Compound & Symmetry & Case & Method & Remark & Defect formation energy [eV] \\
\hline
ZrSc$_2$S$_3$ & No. 194 & neutral Sc-site vacancy, pure-element reservoirs, 36-atom supercell & HSE06 & doubtful: it includes the strain energy of another functional's geometry & 0.67 \\
HfSTe & No. 11 & neutral Cu at an interstitial site, pure-element reservoirs, 24-atom supercell & r2SCAN+D3(BJ) & - & 0.92 \\
Ta$_3$TiO$_6$ & No. 148 & neutral native Ta interstitial, pure-element reservoirs, 40-atom supercell & r2SCAN & - & 3.44 \\
FrSbO$_3$ & No. 2 & neutral Sb-site vacancy, pure-element reservoirs, 30-atom supercell & PBEsol & doubtful: the cell isn't fully relaxed & 13.33 \\
Hg5O4Cl2 & Ibam & neutral Hg vacancy (site 1 of 3), 44-atom cell, from the pure elements & LDA & doubtful: it includes the strain energy of another functional's geometry & 3.37 \\
ZnCu$_7$ & No. 225 & neutral antisite Zn on the Cu sublattice (next to 10 Cu and 2 Zn), Cu-rich limit, 32-atom supercell & PET-OMat-S (machine-learned potential) & - & 0.11 \\
Au$_8$Pd$_4$Ca & No. 12 & neutral Au-site vacancy (14-fold site), pure-element reservoirs, 26-atom supercell & MACE-MPA-0 (machine-learned potential) & - & 0.83 \\
Pt$_3$Mo$_8$W & No. 10 & neutral Pt-site vacancy (next to 12 Mo), pure-element reservoirs, 24-atom supercell & PBEsol & - & 4.25 \\
GaRh$_5$Y$_6$ & No. 12 & neutral Y-site vacancy (next to 2 Ga, 6 Rh and 6 Y), pure-element reservoirs, 24-atom supercell & SevenNet-0 (machine-learned potential) & - & 1.64 \\
Zn$_3$Cu$_2$AuHf$_3$ & No. 157 & neutral Cu-site vacancy, pure-element reservoirs, 27-atom supercell & HSE06 & doubtful: it includes the strain energy of another functional's geometry & 1.82 \\
HfY$_2$N$_3$ & No. 139 & neutral Hf-site vacancy, pure-element reservoirs, 30-atom supercell & MS-PBEl & doubtful: it includes the strain energy of another functional's geometry & 2.81 \\
Ca$_5$Ir$_2$Bi & No. 69 & neutral point defect Vac$_{Ir}$, vs. pure elements, 32 atoms/cell & MACE-MPA-0 (machine-learned potential) & - & 0.87 \\